According to LDA, perovskite-type KTaO₃ ((001) film at +3% biaxial strain, space group Amm2, pseudocubic axes a ≤ b, single domain at 0 K and fixed strain) (remark: the same calculation in r2SCAN+rVV10 missed its lab check; the cell is polar, so this may be a frozen ferroelectric's response; the soft mode is very sensitive to the pseudopotentials) has a minimum principal static relative permittivity of 24.1, an intermediate principal value of the static permittivity tensor of 33.2 and a largest principal component of the total (electronic + ionic) static dielectric tensor of 34.6. According to PBEsol, rutile TiO2 with 2 Y for Ti and 2 F for O in 8 formula units (lowest arrangement found, stress-free, space group P1, the ideal rutile cell's axes a ≤ b, single domain at 0 K and fixed strain) (remark: the same calculation in r2SCAN+rVV10 missed its lab check; the rutile cell is partly reconstructed; undoped rutile TiO2 comes out much too soft) has a minimum principal static relative permittivity of 11.9, an intermediate principal value of the static permittivity tensor of 39.7 and a largest principal component of the total (electronic + ionic) static dielectric tensor of 42.5. According to r²SCAN+rVV10 with PBEsol's Born charges and ε∞, RP-phase Sr₃Ti₂O₇ with 2 Ca_Sr per 2 f.u. (lowest arrangement found, stress-free, space group Cc, the ideal Ruddlesden-Popper cell's axes a ≤ b, single domain at 0 K and fixed strain) (remark: this method missed its lab check; the cell is polar, so this may be a frozen ferroelectric's response) has a minimum principal static relative permittivity of 28.6, an intermediate principal value of the static permittivity tensor of 84.0 and a largest principal component of the total (electronic + ionic) static dielectric tensor of 89.8. According to r²SCAN+rVV10 with PBEsol's Born charges and ε∞, rutile TiO2 with 1 Ge for Ti in 8 formula units ((101) film clamped to the lattice of IrO2, space group P-1, the ideal rutile cell's axes, single domain at 0 K and fixed strain) (remark: this method missed its lab check; undoped rutile TiO2 comes out much too soft) has a minimum principal static relative permittivity of 111, an intermediate principal value of the static permittivity tensor of 142 and a largest principal component of the total (electronic + ionic) static dielectric tensor of 148. According to LDA, rutile TiO2 ((111) film clamped to the lattice of RuO2, space group Cm, the ideal rutile cell's axes a ≤ b, single domain at 0 K and fixed strain) (remark: the same calculation in r2SCAN+rVV10 missed its lab check; its symmetry isn't settled; undoped rutile TiO2 comes out much too soft) has a minimum principal static relative permittivity of 76.1, an intermediate principal value of the static permittivity tensor of 209 and a largest principal component of the total (electronic + ionic) static dielectric tensor of 468. According to LDA, Ce-substituted anatase TiO₂ (1 Ce on Ti sites per 8 formula units) (stress-free, space group Cmm2, the ideal anatase cell's axes a ≤ b, single domain at 0 K and fixed strain) (remark: the same calculation in r2SCAN+rVV10 missed its lab check; a very soft mode makes the permittivity uncertain along one axis; functionals give different space groups; the cell is polar, so this may be a frozen ferroelectric's response) has a minimum principal static relative permittivity of 24.5, an intermediate principal value of the static permittivity tensor of 70.3 and a largest principal component of the total (electronic + ionic) static dielectric tensor of 93.2. According to LDA, Be-doped rock-salt MgO (4 Be replacing Mg in 16 formula units) (one quasi-random cell, (111) film at +1% biaxial strain, space group P1, pseudocubic axes a ≤ b ≤ c, single domain at 0 K and fixed strain) (remark: the same calculation in r2SCAN+rVV10 missed its lab check; for one orientation of the dopants; r2SCAN+rVV10 misses the rise in permittivity seen in real (Be,Mg)O films) has a minimum principal static relative permittivity of 8.96, an intermediate principal value of the static permittivity tensor of 9.28 and a largest principal component of the total (electronic + ionic) static dielectric tensor of 11.6. At the PBEsol level, a rutile TiO₂/SiO₂ (101) superlattice (1 and 3 cation planes in turn, stress-free, space group P21, the ideal rutile cell's axes, single domain at 0 K and fixed strain) (remark: the same calculation in r2SCAN+rVV10 missed its lab check; functionals disagree on how polar it is; the cell is polar, so this may be a frozen ferroelectric's response; undoped rutile TiO2 comes out much too soft) shows a minimum principal static relative permittivity of 14.8, an intermediate principal value of the static permittivity tensor of 44.9 and a largest principal component of the total (electronic + ionic) static dielectric tensor of 46.6.